- bare monoclinic HfO2(-111), surface Hf atom (bonded to 5 O, and to N of the adsorbate; 1.1 Å below the adsorbate-free surface's top heavy atom) beside the adsorbed product of the step Hf(NMe2)3* → Hf(NMe2)2* + NMe2* (earlier: Hf(NMe2)4 dissociates at its bond to NMe2), coverage 0.76 per nm²: r2SCAN on r2SCAN+rVV10 geometries (remark: the product may have lower forms) Bader charge of Hf (ground state) 2.59 e, Bader charge of Hf (with the core hole, counting its charge) 2.69 e